Computed values

| Compound | Symmetry | System | Method | Remark | Calculated band gap [eV] |
|---|---|---|---|---|---|
| rhombohedral COS | R3m | under 1 GPa | HISS | - | 6.48 |
| monoclinic ordered Mg₀.₅Hg₀.₂₅Zn₀.₂₅S | Cm | (010) biaxial strain, ε∥ = +3%, ε⊥ = 0 | PBEsol+D3(BJ) | - | 1.32 |
| CaCoF5 | C2/m | - | AM05 | - | 0.00 |
| Zn4SeSTe2 | Fmm2 | - | HSE | - | 1.93 |
| tetragonal PdRhFe | P4/nmm | - | GGA-PBEsol | - | 0.00 |
| orthorhombic AlGa₂BiN₄ | Aem2 | - | HSE | - | 0.97 |
| C4H2N2O4 | P21/c | at 3 GPa | r2SCAN+D3(BJ) | - | 2.39 |
| rhombohedral InB₄NP₄ | R3m | - | SCAN+rVV10 | doubtful: the cell isn't fully relaxed | 0.00 |
| cubic GaCr₆P | Pm3̄ | - | r²SCAN | - | 0.00 |
| rhombohedral Ag₄CdAs₂ | R3̄m | - | HSE | - | 0.00 |
| TaCoSe5 | Cmcm | +2.25% uniaxial strain along [100] | HISS | - | 0.00 |
| rhombohedral ordered Sn₀.₁₈₇₅Ge₀.₇₅Si₀.₀₆₂₅ | R3m | ε_biax = -1.6% in the (0001) plane | HSE | - | 0.00 |
| rhombohedral ordered In₀.₆Al₀.₄P₀.₆As₀.₄ | R3m | under 1 GPa | r²SCAN | - | 1.22 |
| triclinic In₆PAs₂Sb₃ | P1 | - | rMS-RPBEl | - | 0.00 |
| Pd2Sn3 | P63/mmc | -3% biaxial strain in the (10-10) plane | BLYP | - | 0.00 |
| Hf3SiO | Cmcm | +4.5% shear strain between [100] and [010] | BEEF-vdW | - | 0.00 |